crystal; space group; case; theory; D(E) averaged from about 0.2 eV below to about 0.2 eV above EF [states/eV per atom]; mean Fermi speed [10⁵ m/s]; energy relative to the unstrained structure [meV atom⁻¹]; average in-plane normal stress (+ tensile, − compressive) [GPa]
indium bismuthide; P4/nmm, #129; (100) plane strained biaxially by +1.5%; DFT (PBEsol); 0.282; 6.613; 2.475; 0.822